First-principles data

Crystal & Space group & Case & Method & Result \\
\hline
PbAs2O6 & No. 162 & - & r2SCAN meta-GGA & formation energy from the elements -1.4 eV per atom \\
AlLiC & No. 166 & - & r2SCAN meta-GGA & r2SCAN electronic dielectric constant 6.47 \\
WBa2O5 & No. 62 & H_i center & r2SCAN, against HSE06's band edges & position of the defect's donor level below E_CBM 0.64 eV; energy separation between the deepest defect level and the nearest band edge 0.64 eV; formation energy of H_i⁺ at the VBM relative to H2 gas -2.16 eV \\
Sn4SbTe2 & No. 166 & - & r2SCAN+rVV10 & net magnetization 0.0 μB/atom \\
Pb2Nb5Te2 & No. 139 & - & r2SCAN+rVV10 & volume 23 A^3/atom \\
CsTi18Ga6C9O6 & P-31m & - & r2SCAN meta-GGA & shear modulus 54 GPa; E 139 GPa \\
SnCaTe2 & No. 129 & - & HSE06+D3 & calculated direct band gap 0.79 eV; calculated band-gap energy (incl. SOC) 0.62 eV; mass per unit volume 5.62 g/cm³; energy relative to competing phases 20 meV/atom \\
Co5NiPt2 & P2/m & - & r2SCAN meta-GGA & incompressibility 219 GPa \\
Pb12Li4SiO16 & No. 217 & - & r2SCAN meta-GGA & volume 16 A^3/atom \\
Nb3YSe6(11-24) surface & No. 182 & - & r2SCAN meta-GGA & surface energy γ 1.0 J m-2 \\
Ir5CoMnV & No. 123 & - & r2SCAN meta-GGA & incompressibility 278 GPa \\
Ti5ScN4(111) surface & No. 2 & - & DFT (PBEsol) & E_vac − E_F 3.2 eV \\